Simulation summary

## rutile germanium dioxide, Cr at an interstitial site (Crᵢ), in the lowest-energy configuration along its migration path
HSE results
remark: a rival form or path lies close; not checked against measurements
defect relaxation volume in charge state +3 at E_F = E_VBM: 19.7 Å^3
V_rel (q = +3, E_F = CBM): 45.0 Å^3

## diamond cubic Si (Fd-3m), S on Si's site next to interstitial N, in its lowest form at each charge
r²SCAN results
defect relaxation volume for q = 0: 9.7 Å^3
minimum dE_f/dε over defect orientations for biaxial tensile strain in the (001) plane, charge state 0: -115 meV/%
upper bound over defect orientations of the formation energy change per unit tensile biaxial strain in the (001) plane, defect charge 0: 8 meV/%
dE_f/dε for uniaxial stress ∥ [110] (ε > 0 in tension, q = 0, min. over orientations): -110 meV/%
maximum ∂E_form/∂ε over orientations, uniaxial tension along [110] with lateral relaxation, charge state 0: 15 meV/%

## polar orthorhombic hafnium oxide (Pca2₁, no. 29), Sr dopant on a Hf site complexed with a Ta dopant on a Hf site (Sr_Hf–Ta_Hf), ground-state structure at each charge state q
r²SCAN results
remark: not checked against measurements
defect relaxation volume in charge state -2 at E_F = E_VBM: 13.7 Å^3
V_rel (q = -2, E_F = CBM): 10.2 Å^3

## α-Al2O3 (R-3c), N on O's site next to Zr on Al's site, in its lowest form at each charge
DD-r2SCAN results
remark: not checked against measurements
defect relaxation volume in charge state +1 at E_F = E_VBM: 12.5 Å^3
V_rel (q = +1, E_F = CBM): 20.6 Å^3